First-principles data

[GW (G0W0 from HSE06)] In₄Ga₃AlP₈ in P4̄m2, #115: calculated electronic band gap = 2.2 eV
[optB88-vdW] LaYAuGe in Amm2, #38, in the unit cell of LaYRhGe: calculated electronic band gap = 0.0 eV
[r2SCAN] CuZnAs in P63mc, +0.8% biaxial strain in the (11-20) plane: calculated electronic band gap = 0.0 eV
[mBEEF] CsK₄CuO₂Se in P4/mmm, #123, +1.5% axial strain in the [001] direction: calculated electronic band gap = 1.6 eV